Calculated properties

According to PBEsol, a (100) film of GeSiN2O (about 10 Å thick (on the ordered crystal's own axes)) has a CBM depth below vacuum of 3.92 eV.

According to r2SCAN+D3(BJ)-ATM, a neutral selenium monovacancy in a sheet of WSSe (36-atom supercell) (remark: doubtful) has a CBM depth below vacuum of 3.96 eV.

At the rVV10 level, an atomically thin sheet of SnGeBi₄Te₈ (C2/m) (2-layer slab) shows a CBM depth below vacuum of 4.56 eV.

According to LDA, a sheet of Pt4S3Se4Te (Pm) (1 layer) (remark: doubtful) has a CBM depth below vacuum of 4.79 eV.